Computed values

| Crystal | Space group | Case | Functional | Remark | Surface energy [J/m2] |
|---|---|---|---|---|---|
| (11-20) ZrMoN2 surface | P-6m2 | 8.8 Å thick | PBEsol | - | 2.30 |
| (100) Ni2InSb surface | Pmn2_1 | 3.8 Å thick | LDA | doubtful: it includes the strain energy of another functional's geometry | 1.12 |